Calculated properties

Crystal  Case  Theory  Remark  Activation energy of the forward reaction from the local Arrhenius slope at 250 °C [eV]  250 °C rate constant in the forward direction, as log10(k/s⁻¹)  log10 of the reverse rate constant in s⁻¹ at 250 °C  E$_{a}$,des of the gaseous product at 250 °C (Arrhenius) [eV]  250 °C desorption rate constant of the gaseous product, as log10(k/s⁻¹)
OH-terminated amorphous Al$_{2}$O$_{3}$ (7.2 OH nm⁻²)  reaction C2F3O2* + H* → CF3COOH at a full inhibitor layer of CF3COOH (bound by CF3COOH + OH* → C2O2F3* + H2O; 3.6 per nm²), 1.11 nm² supercell  transition-state theory on ωB97M-V//r2SCAN+rVV10  r2SCAN+rVV10 missed its lab check on layers' densities and losses; one patch of a glass that a learned potential made; the slab has a lower form  0.81  5.4  11.7  0.83  9.5
OH-terminated amorphous HfO$_{2}$ (6.7 OH nm⁻²)  reaction C3H7Cl2OSi* + H* → C3H8Cl2OSi at a full inhibitor layer of trichloro(propyl)silane (bound by Si(nPr)Cl3 + H* → SiC3H7Cl2* + HCl; 2.5 per nm²), 1.19 nm² supercell  transition-state theory on HSE06-D3(BJ)//r2SCAN+rVV10  r2SCAN+rVV10 missed its lab check on layers' densities and losses; one patch of a glass that a learned potential made  1.06  2.4  12.8  1.49  4.5